DFT results

a-GaZnO (Ga:Zn = 1:1), O atom (neighbours Ga at 1.93 Å (which has 4 O), Zn at 1.94 Å (4 O), Ga at 2.00 Å (3 O), Zn at 2.07 Å (4 O); 1.7 Å from the defect) at an O vacancy (charge 0; the missing O was bonded to 2 Ga and 1 Zn; nearest metals Ga at 1.4 Å, Zn at 1.8 Å, Ga at 2.0 Å, Zn at 3.1 Å and Zn at 3.2 Å)
functional: r2SCAN with a full core hole
remark: such values missed their lab check; a learned potential made the glass
O K-edge XANES onset shift (same atom, with defect minus without): 0.27 eV
change in oxygen K-edge X-ray absorption centroid energy from that of the same atom without the defect: 0.44 eV

a-InGaO (In:Ga = 1:2), O atom (of a hydroxyl; neighbours Ga at 1.92 Å (which has 4 O), In at 2.13 Å (6 O); H at 0.976 Å; 0.98 Å from the defect) at interstitial H (charge +1; as a hydroxyl; nearest metals Ga at 2.5 Å, In at 2.6 Å, Ga at 2.7 Å, Ga at 2.8 Å and In at 3.2 Å)
functional: r2SCAN with half a core hole
remark: such values missed their lab check; a learned potential made the glass
O K-edge XANES onset shift (same atom, with defect minus without): 2.27 eV
change in oxygen K-edge X-ray absorption centroid energy from that of the same atom without the defect: 1.58 eV

a-InGaZnO4 obtained at a quenching rate of 270 K ps⁻¹, O atom (of a hydroxyl; neighbours Ga at 1.85 Å (which has 4 O), Zn at 2.00 Å (4 O); H at 0.974 Å; 0.97 Å from the defect) at interstitial H (charge +1; as a hydroxyl; nearest metals Ga at 2.4 Å, Zn at 2.5 Å, Ga at 3.2 Å, Ga at 3.3 Å and In at 3.4 Å)
functional: LAK with a full core hole on r2SCAN geometries
remark: such values missed their lab check; a learned potential made the glass
O K-edge XANES onset shift (same atom, with defect minus without): 2.70 eV
change in oxygen K-edge X-ray absorption centroid energy from that of the same atom without the defect: 0.89 eV